Computed values

Task: estimate the r2SCAN ΔSCF result for C on As's site next to Te on As's site in zinc-blende GaAs (space group F-43m) (charge 0, atom: Ga with 1 C at 2.02 Å, 2 As at 2.49 Å and 1 Te at 2.76 Å, 2.0 Å from the defect) (remark: such values missed their lab check, which had only other elements; one k-point can split like atoms by about 0.3 eV).
Answer: ΔE<sub>B</sub>(Ga 2p) relative to the perfect crystal 0.14 eV, initial-state Ga 2p binding-energy shift with respect to the pristine crystal 0.07 eV and final-state term of the Ga 2p CLS (referenced to the defect-free bulk) 0.07 eV